the aqueous cleavage of the Zr-O bond of Zr(OH)2F-OZr(OH)3 (a cluster model of ZrO2) by F⁻, 3 further explicit waters, etchant at 1 mol/L, a path on which the metal first binds the new group | ωB97M-V/SMD//B3LYP-D4 (remark: this method missed its lab check; includes the metal's uptake of water; the metal may hold too few waters; forms with a further bridge, which can be much lower, were left out) | ΔG of the reactant complex vs. separated reactants (25 °C): -49.0 kJ mol⁻¹ | G_rel of the 1st TS (forming Zr–F bond, 25 °C, zero at separated reactants): -45.3 kJ mol⁻¹